| formula | case | method | minimum Mo–Mo bond length [angstrom] | largest bonded Mo–Mo distance [angstrom] | d_min(Mo_surf–C_ads) [angstrom] | length of the longest molybdenum–carbon bond to the adsorbed species [angstrom] |
|---|---|---|---|---|---|---|
| pristine molybdenum (110) substrate | surface Mo atom (bonded to 10 Mo, and to 2 C of the adsorbate; level with the adsorbate-free surface's top heavy atom; one of 2 alike) beside intact adsorbed 3-hexyne, coverage = 0.89/nm2 | r²SCAN+rVV10 | 2.70 | 3.19 | 2.31 | 2.32 |